Calculated properties

* ordered Zr0.5Ti0.5N (space group R-3m, rhombohedral), on the lattice of ZrMoN2: optB88-vdW calculated E_g 0.00 eV